Simulation summary

HSE06 gives BaCeN₂ (#194) a calculated E_g (direct) of 1.71 eV and a calculated E_gap with SO coupling of 1.50 eV.

HSE06 predicts that ZnBeSe₂ (#160) has a calculated E_g (direct) of 3.40 eV, a calculated E_gap with SO coupling of 3.21 eV and a calculated direct band gap with SOC of 3.25 eV.

HSE06 predicts that Rb₂Cd₂InCl₇ (#139) has a calculated E_g (direct) of 4.07 eV and a calculated E_gap with SO coupling of 3.56 eV.

HSE06 gives K2LiMnO4 (C2/m) a calculated E_g (direct) of 3.66 eV.

HSE06 predicts that LiLaW₂O₈ (#2) has a calculated E_g (direct) of 5.14 eV, a calculated E_gap with SO coupling of 5.03 eV and a calculated direct band gap with SOC of 5.11 eV.

r²SCAN+rVV10 predicts that K₃Sc₂InTe₆ (#12) has a calculated E_g (direct) of 1.11 eV and a calculated E_gap with SO coupling of 0.44 eV.

HSE06 predicts that Cs₂PIBr₆ (#225) has a calculated E_g (direct) of 0.84 eV and a calculated E_gap with SO coupling of 0.00 eV.

HSE06 gives MnPS₃ (#148) a calculated E_g (direct) of 3.07 eV. Experiment gives MnPS3 (monoclinic, C2/m) a band gap of 3.0 eV.

HSE06 gives Na₂SrHgF₈ (#10) a calculated E_g (direct) of 1.08 eV and a calculated E_gap with SO coupling of 1.03 eV.

HSE06 predicts that AuPCl₄ (#14) has a calculated E_g (direct) of 3.06 eV, a calculated E_gap with SO coupling of 2.85 eV and a calculated direct band gap with SOC of 2.92 eV.

HSE06 gives C₁₀H₁₈BaN₂O₁₈ (#12) a calculated E_g (direct) of 5.10 eV and a calculated E_gap with SO coupling of 4.89 eV.

HSE06 gives Ag₃SbSe₄ (#31) a calculated E_g (direct) of 0.88 eV, a calculated E_gap with SO coupling of 0.84 eV and a calculated direct band gap with SOC of 0.84 eV.